{"compound": "Ag2In2Li3O10Sc3", "space_group": "P-3m1, No. 164", "method": "DD-RSH-CAM with spin-orbit coupling", "calculated band gap Eg [eV]": 4.56}
{"compound": "Al2Ru3Ti6Zn", "space_group": "I4/mmm, No. 139", "method": "r2SCAN", "shear modulus [GPa]": 45, "tensile modulus [GPa]": 124}
{"compound": "Be8Ge7P16Ti", "space_group": "P-4, No. 81", "method": "r2SCANh", "calculated band gap with SOC [eV]": 1.40, "ρ_calc [g/cm3]": 3.33, "E_compound − E_competing phases [meV atom⁻¹]": 56}
{"compound": "Tm2ZrNi2", "space_group": "P-1", "method": "BEEF-vdW", "remark": "4f levels left out", "calculated band gap Eg [eV]": 0.00}
{"compound": "Al7LiN6O2", "space_group": "Pmc21, No. 26", "method": "r2SCAN", "formation energy per atom [eV atom⁻¹]": -1.96}
{"compound": "Cu2HfP2", "space_group": "P-3m1, No. 164", "method": "r2SCAN", "total magnetic moment per atom [Bohr magnetons per atom]": 0.00}
{"compound": "PPt8Te7", "space_group": "R3m, No. 160", "system": "(0001) slab", "method": "the study of adsorption in HSE06+D4 (starting from r2SCAN's structures)", "remark": "on one of two sides that nearly tie", "adsorption energy E_ads of CO calculated using HSE06 with the D4 dispersion correction [eV]": -0.29, "HSE06-D4 adsorption energy of H relative to that of CO [eV]": -0.06}
{"compound": "BaO3", "space_group": "P-421m, No. 113", "system": "(101) slab", "method": "r2SCAN+rVV10", "γ_surf [J m⁻²]": 0.73}
{"compound": "langasite-type calcium gallogermanate", "system": "(02-21) slab", "method": "r2SCAN", "γ_surf [J m⁻²]": 1.23}
{"compound": "Ba6Ga2O9", "space_group": "I4/m, No. 87", "method": "r2SCAN", "formation energy per atom [eV atom⁻¹]": -2.69}
{"compound": "N2ScTi2", "space_group": "R-3m, No. 166", "method": "r2SCAN", "ρ_calc [g/cm3]": 4.68, "E_compound − E_competing phases [meV atom⁻¹]": 48, "cohesion energy [eV atom⁻¹]": 6.29, "electronic DOS g(EF) [per eV per atom]": 0.55}
{"compound": "C3Cs2Hf4O6Zr2", "space_group": "P21/c, No. 14", "method": "r2SCAN", "incompressibility [GPa]": 111}
{"compound": "Co2LaO8PrSrTh", "space_group": "P4mm, No. 99", "method": "r2SCAN+U", "ρ_calc [g/cm3]": 7.05, "E_compound − E_competing phases [meV atom⁻¹]": 27}
{"compound": "C4ScTaW2", "space_group": "Pmmn, No. 59", "method": "r2SCAN", "formation energy per atom [eV atom⁻¹]": -0.48}
{"compound": "Cu4NiSr", "space_group": "Cmmm, No. 65", "method": "r2SCAN", "volume [Å³/atom]": 15.2}
{"compound": "ilmenite-type lithium metaarsenate", "method": "r2SCAN+rVV10", "electron DOS mass [m_e]": 0.56, "density of states effective mass of holes mdh [m_e]": 14.07, "closest approach in energy of the next band to the lowest conduction band in the vicinity of the CBM [eV]": 1.86, "m*e along the lightest axis [m_e]": 0.49, "m*e along the heaviest axis [m_e]": 0.79, "magnitude of the exchange splitting of the conduction band edge [eV]": 0.00}
{"compound": "MoTc2V6", "space_group": "P-3m1, No. 164", "method": "r2SCAN", "shear modulus [GPa]": 71, "tensile modulus [GPa]": 195}
{"compound": "GaHfTe", "space_group": "P4/nmm, No. 129", "method": "r2SCAN", "incompressibility [GPa]": 92}
{"compound": "La7Ni17", "space_group": "C2", "method": "r2SCAN", "formation energy per atom [eV atom⁻¹]": -0.24}
{"compound": "KSr3N8", "space_group": "P4/mmm", "method": "r2SCAN+rVV10", "surface energy weighted by Wulff facet area fractions [J m⁻²]": 0.50, "particle flatness (Wulff model)": 1.02, "elongation of the equilibrium morphology": 1, "energy of formation for a particle 5 nanometres in size [eV atom⁻¹]": -0.517}
{"compound": "AlCo2GeTa2", "space_group": "P-4m2, No. 115", "method": "r2SCAN", "majority-minus-minority spin polarisation of the current [%]": -43, "ħω_p (minimum over directions) [eV]": 2.68, "largest principal plasma frequency [eV]": 2.94, "electron mean free path–resistivity product λρ_0 [10⁻¹⁶ Ω m²]": 15.1, "product of bulk resistivity and mean free path along the most favourable axis [10⁻¹⁶ Ω m²]": 14.1, "ρλ along the worst axis [10⁻¹⁶ Ω m²]": 15.7}
{"compound": "Ge6Ni6Pd5", "space_group": "Cmm2, No. 35", "method": "r2SCAN", "volume [Å³/atom]": 14.1}
{"compound": "Cs10Si4Te3", "space_group": "P-42m", "method": "r2SCAN+rVV10", "total magnetic moment per atom [Bohr magnetons per atom]": 0.00}
{"compound": "AcAlO6SrTi", "space_group": "F-43m, No. 216", "method": "r2SCAN", "shear modulus [GPa]": 123, "tensile modulus [GPa]": 305}